Compound, Symmetry, Theory, Remark, Highest phonon frequency [cm-1]
NiFeTeO₆, "P4₂nm, No. 102", r2SCAN+U, "may be too low, without LO-TO splitting", 742